First-principles data

We ran transition-state theory on optB88-vdW//r2SCAN+rVV10 on the reaction O-H* + HfCl4 → O-HfCl3* + HCl at a full inhibitor layer of FC6H4NH2 (bound by FC6H4NH2 + OH* → C6H5NF* + H2O; 3.3 per nm²) on amorphous HfO2 film surface with an areal OH density of 6.7/nm² (1.19 nm² surface unit cell, gas-phase pressure of 10 Pa) (remark: not checked against measurements; from a constrained structure, not a true saddle; one patch of a glass that a learned potential made; the top may be a constrained point on the way into the layer; with estimated vibrations) and found that its log10 of the net rate per site in s⁻¹ at 150 °C, ignoring competing reactions is 3.9, its log10 of the net rate per site in s⁻¹ at 250 °C, ignoring competing reactions is 3.2 and its log10 of the net rate per site in s⁻¹ at 350 °C, ignoring competing reactions is 2.6.